Computed values

melt-quenched amorphous 81.7SiO2·13.6Y2O3·4.7B2O3 was studied in r²SCAN (remark: a learned potential made the glass), where its static dielectric constant equals 6.850. melt-quenched amorphous 63TiO2·21.9Ta2O5·15.1Nb2O5 was studied in r2SCAN with HSE06's shift (remark: a learned potential made the glass), where its computed Tauc gap equals 4.122 eV and its refractive index at 633 nm equals 2.263. Within r2SCAN+rVV10, melt-quenched amorphous 73.6Nb2O5·7.5La2O3·7.5Ta2O5·11.3SiO2 (remark: a learned potential made the glass) is found to have a Cahill-Pohl minimum thermal conductivity at 300 K of 0.78 W/(m K), a Cahill-Pohl minimum thermal conductivity at high temperature of 0.84 W/(m K), a longitudinal speed of sound of 4.31 km/s and a transverse speed of sound of 2.38 km/s. Within r²SCAN, melt-quenched amorphous Ge35Te31Se34 (remark: a learned potential made the glass) is found to have a static dielectric constant of 18.088. Within r2SCAN+rVV10, melt-quenched amorphous 45.4HfO2·25.9TiO2·20.5SiO2·8.1Al2O3 (remark: a learned potential made the glass) is found to have a density of 5.93 g/cm³. Within r2SCAN+rVV10, melt-quenched amorphous 75HfO2·25TiO2 (remark: a learned potential made the glass) is found to have a mean Born charge (Hf) of 5.12 e, a mean Born charge (O) of -2.53 e and a mean Born charge (Ti) of 4.85 e. amorphous Fe59P23W11Nb7 was studied in r²SCAN (remark: a learned potential made the glass), where its harmonic heat capacity (500 K) equals 0.360 J/(g K) and its harmonic heat capacity (600 K) equals 0.364 J/(g K). Within r2SCAN+rVV10, melt-quenched amorphous Si11C89 (mass density 3.146 g cm⁻³) (remark: a learned potential made the glass) is found to have a harmonic heat capacity (100 K) of 0.0881 J/(g K), a harmonic heat capacity (150 K) of 0.214 J/(g K), a harmonic heat capacity (200 K) of 0.366 J/(g K), a harmonic heat capacity (250 K) of 0.527 J/(g K), a harmonic heat capacity (300 K) of 0.683 J/(g K) and a harmonic heat capacity (400 K) of 0.952 J/(g K). Within r2SCAN+rVV10, melt-quenched amorphous 45.3HfO2·16.4Sc2O3·28.9ZrO2·9.4Al2O3 (remark: a learned potential made the glass) is found to have an electronic dielectric constant of 4.32 and a static dielectric constant of 20.2. melt-quenched amorphous 56SiO2·39MgO·5TiO2 was studied in r2SCAN+rVV10 (remark: a learned potential made the glass), where its electronic dielectric constant equals 2.62 and its static dielectric constant equals 6.97. Within r2SCAN+rVV10, amorphous Si51H49 at 1.983 g/cm³ (remark: a learned potential made the glass; this method failed its lab check; its conductivities tend to be low) is found to have a Allen-Feldman thermal conductivity at 300 K of 0.547 W/(m K) and a thermal diffusivity at 300 K of 0.288 mm²/s. Within r2SCAN+rVV10, amorphous B36Si33Al31 oxynitride with 36% N (remark: a learned potential made the glass) is found to have a density of 2.593 g/cm³, a Young's modulus of 121.263 GPa, a mean coordination of the cations of 3.738, a mean bond length of 1.654 Å and a formation energy of -2.148 eV/atom.